{"compound": "CsTiOF3", "space_group": "Pmmm, #47", "method": "r²SCAN+rVV10", "calculated E_g (direct) [eV]": 2.89}
{"compound": "NaCu2VS4", "space_group": "P-42m, #111", "method": "HSE06 hybrid DFT", "calculated E_g (direct) [eV]": 2.18}
{"compound": "BePd2S3", "space_group": "I-4m2, #119", "system": "temperature: 300", "method": "r2SCAN meta-GGA", "phonon thermal conductivity κ_ph in the direction where it is highest, from the Boltzmann equation with r2SCAN at 300 K [W/(m K)]": 49.63, "smallest principal value of the lattice thermal conductivity tensor at 300 K from the Boltzmann transport equation with r²SCAN [W/(m K)]": 19.97, "max-to-min anisotropy ratio of the phonon thermal conductivity at 300 K from r²SCAN BTE calculations": 2.48, "isotopically pure average lattice thermal conductivity at 300 K (r2SCAN, BTE) [W/(m K)]": 43.20, "mean ratio of phonon line width to phonon frequency at 300 K (DFT-BTE, r2SCAN) [%]": 0.4, "Wigner coherence term as a fraction of the total lattice thermal conductivity at 300 K (r2SCAN, Boltzmann transport) [%]": 0.0}
{"compound": "Hf2NCl2", "space_group": "P-3m1, #164", "method": "r²SCAN+rVV10", "spectral bandwidth of optical hyperbolicity [eV]": 1.24, "chroma C*": 10, "L* value": 74, "a* value": 4, "yellowness (b*)": 9, "smallest principal plasma frequency ħω_p [eV]": 0.53}
{"compound": "Pd3Pt5P", "space_group": "Cmcm", "method": "DFT (PBEsol)", "magnetic moment per atom [Bohr magnetons per atom]": 0.00}
{"compound": "PdPt2In2Ga", "space_group": "Cmmm, #65", "method": "r²SCAN+rVV10", "average volume per atom [Å³ per atom]": 19.4}
{"compound": "YbNi2Al3", "space_group": "P6/mmm", "method": "r2SCAN meta-GGA", "heat of formation [eV per atom]": -0.57}
{"compound": "Mg3Pt3Ge2Sb", "space_group": "I-4m2, #119", "method": "r2SCAN meta-GGA", "average volume per atom [Å³ per atom]": 19.2}